[r2SCAN meta-GGA] Ca3GeN3 (R-3): mean on site force constant (Ca) = 125 N/m, mean on site force constant (Ge) = 344 N/m, mean on site force constant (N) = 171 N/m
[r2SCAN+U] V5O12 (C2): mean on site force constant (V) = 639 N/m, mean on site force constant (O) = 253 N/m
[r2SCAN meta-GGA] Sr5(PO4)3F (P6_3/m): mean on site force constant (Sr) = 122 N/m, mean on site force constant (P) = 1019 N/m, mean on site force constant (O) = 317 N/m, mean on site force constant (F) = 72 N/m
[r2SCAN meta-GGA] Ba2RhO4 (I41/acd): mean on site force constant (Ba) = 109 N/m, mean on site force constant (Rh) = 394 N/m, mean on site force constant (O) = 118 N/m
[r2SCAN+rVV10] Sb2S3 (P-1): mean on site force constant (Sb) = 159 N/m, mean on site force constant (S) = 113 N/m
[r2SCAN meta-GGA] Ni2FeSe4 (C2/m): mean on site force constant (Ni) = 120 N/m, mean on site force constant (Fe) = 62 N/m, mean on site force constant (Se) = 107 N/m
[r2SCAN meta-GGA] Suzuki-type Li6MgCl8: mean on site force constant (Li) = 24 N/m, mean on site force constant (Mg) = 105 N/m, mean on site force constant (Cl) = 58 N/m
[r2SCAN meta-GGA] Rb2IrF6 (P-3m1): mean on site force constant (Rb) = 35 N/m, mean on site force constant (Ir) = 810 N/m, mean on site force constant (F) = 118 N/m